DFT results

Within r²SCAN, Sc3MnCu2 (P4/mmm) is found to have a first-neighbor distance r(Sc–Cu) of 2.78 Å and a first-neighbor distance r(Sc–Mn) of 2.94 Å. cesium hexachloromolybdate(IV) (Fm-3m) was studied in r²SCAN+U+rVV10, where its VB effective density of states at room temperature equals 2e+20 per cm³, its energy separation to the next valence band of the same spin equals 0.13 eV and its splitting between the highest spin-up and highest spin-down valence states equals 0.66 eV. SrZnF5 (C2/c) was studied in HSE06, where its size of the largest magnetic moment inside any zinc atomic sphere equals 0.34 μ_B and its size of the largest magnetic moment inside any fluorine atomic sphere equals 0.20 μ_B. C20H10Cl2N2O2 (P-1) was studied in r²SCAN+rVV10 shifted to the HSE06 gap, where its theoretical blueshift of the absorption onset from the bandgap equals 0.14 eV, its photon energy hν at the 10 per micron onset of direct absorption equals 2.22 eV, its direct-transition absorption coefficient α(589 nm) equals 0.00 per μm and its theoretical maximum power conversion efficiency of a 0.5 μm thick solar cell from direct absorption equals 12.8 %. La2ZrPd9 (P4/mmm) was studied in r²SCAN, where its interband ε_2 at 0.5 eV equals 21, its interband ε_2 at 0.75 eV equals 6.3, its interband ε_2 at 1 eV equals 3.2, its interband ε_2 at 1.25 eV equals 3.1, its interband ε_2 at 1.5 eV equals 5.0 and its interband ε_2 at 2 eV equals 27. Within r²SCAN+rVV10, Ba2MgIn2Bi4 (C2/m) is found to have a mean Bader basin volume V_Bader of Ba of 29.5 Å3, a mean Bader basin volume V_Bader of Mg of 9.6 Å3, a mean Bader basin volume V_Bader of In of 26.2 Å3 and a mean Bader basin volume V_Bader of Bi of 44.8 Å3. Within HSE06, BaV4O9 (P2/c) is found to have a theoretical VBM–CBM gap of 2.55 eV. BaNi5As2 (Immm) was studied in r²SCAN, where its magnetic moment equals 0.13 μB/atom. Cs2YbCuCl6 (Fm-3m) was studied in r²SCAN+rVV10, where its theoretical full band gap of the gapped spin channel equals 4.07 eV. Within r²SCAN, CeCuAl (P-62m) is found to have a plasma frequency of 1.27 eV, an rms electron group velocity at E_F of 1.08 ×10⁵ m/s, a ρλ of 39.4 ×10⁻¹⁶ Ω m², a lowest free-carrier plasma energy of 1.05 eV, an ω_p,max of 1.61 eV and a figure of merit ρλ along the optimal transport axis of 25.6 ×10⁻¹⁶ Ω m². W2FeIr9 (P4/mmm) was studied in r²SCAN, where its tungsten 5d occupation number per atom equals 4.8, its centroid of the occupied W 5d PDOS (E_F = 0) equals -4.15 eV, its iron 3d occupation number per atom equals 6.4, its centroid of the occupied Fe 3d PDOS (E_F = 0) equals -3.86 eV, its iridium 5d occupation number per atom equals 7.9 and its centroid of the occupied Ir 5d PDOS (E_F = 0) equals -3.79 eV. D019 Ti3Ga (P63/mmc) was studied in r²SCAN, where its CIE L* equals 79, its CIELAB a* equals 0.00, its CIE b* equals 3 and its CIELAB chroma equals 3. ScAuAs2 (P4/nmm) was studied in r²SCAN, where its PDOS(E_F) of scandium 3d orbitals per eV per atom of Sc equals 0.27, its PDOS(E_F) of gold 5d orbitals per eV per atom of Au equals 0.10, its PDOS(E_F) of arsenic 4s orbitals per eV per atom of As equals 0.025 and its PDOS(E_F) of arsenic 4p orbitals per eV per atom of As equals 0.40. Within r²SCAN+rVV10, CsBaSbSe4 (P21/m) is found to have a Bader partial charge averaged over Cs sites of 0.82 e, a Bader partial charge averaged over Ba sites of 1.48 e, a Bader partial charge averaged over Sb sites of 1.17 e and a Bader partial charge averaged over Se sites of -0.87 e. Na5Co3F14 (P21/c) was studied in r²SCAN+U, where its mean atomic volume equals 12.3 Å³ per atom. Cs2Tb6N2Te7 (C2/m) was studied in r²SCAN+rVV10, where its Bader partial charge averaged over Cs sites equals 0.78 e, its Bader partial charge averaged over Tb sites equals 1.81 e, its Bader partial charge averaged over N sites equals -1.76 e and its Bader partial charge averaged over Te sites equals -1.27 e. Sc3Ir3Ge2B (P-62m) was studied in r²SCAN, where its ΔE_f equals -0.98 eV per atom. Within r²SCAN, MgPd3Ga (Cmcm) is found to have a volume-normalized absorption cross section of a small nanosphere in water (400–700 nm) of 29 μm²/μm³ and a volume-normalized absorption cross section of a small nanosphere in water (700–1350 nm) of 4.3 μm²/μm³. Within r²SCAN, Ni2Zn3 (P4/mmm) is found to have an interband ε_2 at 0.5 eV of 56, an interband ε_2 at 0.75 eV of 46, an interband ε_2 at 1 eV of 38, an interband ε_2 at 1.25 eV of 26, an interband ε_2 at 1.5 eV of 19 and an interband ε_2 at 2 eV of 14. Within r²SCAN, Sr2AuN (R3m) is found to have a stiffness coefficient c11 of 78.0 GPa, a stiffness coefficient c12 of 34.0 GPa, a stiffness coefficient c13 of 29.3 GPa, a stiffness coefficient c33 of 91.4 GPa, a stiffness coefficient c44 of 25.8 GPa and a stiffness coefficient c14 of 0.4 GPa. Within r²SCAN, Ru2HfAl (P4/mmm) is found to have a DOS at the Fermi level of 0.50 per eV per atom. Within r²SCAN, Sc3RhIn3Sn2 (P-62m) is found to have an interband ε_2 at 0.5 eV of 11, an interband ε_2 at 0.75 eV of 13, an interband ε_2 at 1 eV of 21, an interband ε_2 at 1.25 eV of 19, an interband ε_2 at 1.5 eV of 24 and an interband ε_2 at 2 eV of 17. Within r²SCAN, La2W2O9 (P-1) is found to have a modulus of rigidity of 42.6 GPa, an elastic modulus (E) of 112 GPa, a Poisson's ratio of 0.32, a mass per unit volume of 7.47 g/cc, an incompressibility K of 95.0 GPa and a universal anisotropy factor A_U of 0.97. BaMg2As2 (I4/mmm) was studied in r²SCAN+rVV10, where its ∂E_g/∂p equals -40.1 meV/GPa, its theoretical band gap volume deformation potential equals 1.84 eV, its theoretical dE_g^dir/d ln V equals 2.30 eV and its incompressibility K equals 45.9 GPa.